First-principles data

compound & system & theory & remark & result \\
\hline
gaseous Al(N(CH3)2)Cl2 & 10 Pa partial pressure, N$_{2}$ buffer gas at 100 Pa & unimolecular rate theory on r2SCAN-D4//PBE0-D3(BJ) & the same calculation in ωB97M-V missed its lab check on main-group rates & base-10 logarithm of the total one-step unimolecular dissociation rate in s⁻¹ at 100 °C -7.8; base-10 logarithm of the total one-step unimolecular dissociation rate in s⁻¹ at 200 °C -3.3; base-10 logarithm of the total one-step unimolecular dissociation rate in s⁻¹ at 300 °C -0.3; base-10 logarithm of the total one-step unimolecular dissociation rate in s⁻¹ at 400 °C 1.7; temperature at which the total single-step unimolecular decomposition rate constant reaches 0.01 s⁻¹ 240 °C \\
CH(ads) → C(ads) + H(ads) over Si-terminated Mo$_{3}$Si (110) & - & harmonic transition-state theory on RPBE//rev-vdW-DF2 & - & lg(k$_{fwd}$/s⁻¹) at 200 °C -0.7; lg(k$_{fwd}$/s⁻¹) at 300 °C 1.8; lg(k$_{fwd}$/s⁻¹) at 400 °C 3.5; log10 of the backward rate constant in site⁻¹ s⁻¹ at 300 °C and unit coverages 11.3 \\
an extra O atom in amorphous Ti42Si8N50 & in one cell, at the most stable site, with nearby atoms Si 1.61, Ti 1.87, N 2.56 Å away & r²SCAN & a learned potential made the glass & lowest of the three normal-mode frequencies of oxygen in a rigid host 278 1/cm; ν$_{2}$ of O (fixed host, ν$_{1}$ ≤ ν$_{2}$ ≤ ν$_{3}$) 460 1/cm; ν$_{max}$ of the three O modes (host fixed) 831 1/cm \\
elementary step SiCl$_{2}$N(CH$_{3}$)$_{2}$* → SiClN(CH$_{3}$)$_{2}$* + Cl* on the Si-terminated (011) surface of IrSi (axes b < a < c) & - & rev-vdW-DF2 & - & Si-Cl bond length in the transition state (breaking bond) 2.52 Å; magnitude of the imaginary frequency at the transition state in the rigid-slab approximation 129 1/cm; q$_{ads}$(TS), net Bader charge -0.10 e; E$_{ZPE}$(TS) − E$_{ZPE}$(IS) -0.03 eV \\
β-Si$_{3}$N$_{4}$(0001) bearing 6.0 NH$_{2}$ groups and 6.0 NH groups per nm² & reaction N-H* + Ti(OiPr)4 → N-Ti(OiPr)3* + iPrOH (first ligand exchange), surface supercell of 1.50 nm² & r2SCAN+rVV10 & this method missed its lab check on barriers & energy barrier measured from the adsorbed state 0.77 eV; ΔE$_{TS}$ with reactants at infinite separation as reference -0.30 eV; reverse reaction barrier relative to the adsorbed product state 0.24 eV; max(E$_{j}$ − E$_{i}$) over all states i and later states j of the reaction path, including the desorbed state 1.12 eV \\
outward H diffusion at RuAl(100) (Al-terminated) & H coverage 1.4 atoms/nm², from the most stable site at 2.15–4.3 Å depth to the most stable subsurface site up to 2.15 Å deep, tunneling neglected & BEEF-vdW + harmonic transition-state theory on rescaled rev-vdW-DF2 geometries and vibrations & not checked against measurements & rate constant at 200 °C expressed as log₁₀(k/s⁻¹) 11.3; rate constant at 300 °C expressed as log₁₀(k/s⁻¹) 11.6; rate constant at 400 °C expressed as log₁₀(k/s⁻¹) 11.9 \\
Cu(100) (clean surface) & ordered monolayer of the phosphonic acid C6H7O3P (R-PO(OH)2 → RPO3* + H2, R = phenyl) & r2SCAN+rVV10 on rev-vdW-DF2 geometries & not checked against measurements; a small difference, which magnifies errors & grafting energy per additional molecule between grafting densities of 3.94 and 4.51 nm⁻² (negative = favourable) -0.1 eV; grafting energy per additional molecule between grafting densities of 4.51 and 5.26 nm⁻² (negative = favourable) 3.2 eV \\
amorphous 1:3:6 indium-gallium-zinc oxide & Zn atom (bonded to 4 O; 3.71 Å from the defect) at an O vacancy holding one H (charge -1; as H on metal; the missing O was bonded to 1 In, 1 Ga and 2 Zn; nearest metals Ga at 1.9 Å, Zn at 2.0 Å, Zn at 2.3 Å, In at 2.9 Å and Zn at 3.5 Å) & HSE06 on r2SCAN geometries & such values missed their lab check; a learned potential made the glass; it may ionize in a larger cell; metals trap two of the electrons, and in HSE06 such forms are almost never as stable as charge +1 & nuclear quadrupole coupling constant C_Q of ⁶⁷Zn -15.2 MHz \\
gas-phase dissociative electron attachment e⁻ + AsPhCl2 → AsCl2 + Ph⁻ & - & B2GP-PLYP-D3(BJ)//ωB97X-D3(BJ) & not checked against measurements & thermochemical threshold at 0 K 2.11 eV \\
bare (0001) face of ruthenium & reaction AlCl3 → AlCl2* + Cl* at a full inhibitor layer of (dimethylamino)trimethylsilane (bound by SiMe3(NMe2) → SiC5H14N* + ½ H2; 1.9 per nm²), less one molecule per cell,, supercell area of 1.57 nm² & r2SCAN+rVV10 & not checked against measurements & energy change of reaction from isolated reactants to adsorbed products -3.20 eV \\
GaN (wurtzite), Sc content 33.3% of cation sites & (0001) film, -2% biaxial strain, one Ga$_{32}$Sc$_{16}$N$_{48}$ SQS, single-domain & r²SCAN & not checked against measurements & piezoelectric coefficient e$_{33}$ 1.01 C/m2; piezoelectric coefficient e$_{31}$ -0.60 C/m2; piezoelectric coefficient e$_{15}$ -0.37 C/m2; effective thin-film piezoelectric coefficient e$_{31}$,f -1.06 C/m2 \\
splitting of surface-bound CH$_{2}$CHC into surface-bound CHCHC and one hydrogen adatom on the molybdenum/silicon-terminated (110) face of tetragonal MoSi$_{2}$ & - & harmonic transition-state theory on optB88-vdW//rev-vdW-DF2 & the same calculation in rev-vdW-DF2 missed its lab check on barriers & lg(k$_{fwd}$/s⁻¹) at 200 °C 2.3; lg(k$_{fwd}$/s⁻¹) at 300 °C 4.1; lg(k$_{fwd}$/s⁻¹) at 400 °C 5.4; log10 of the backward rate constant in site⁻¹ s⁻¹ at 300 °C and unit coverages 3.6 \\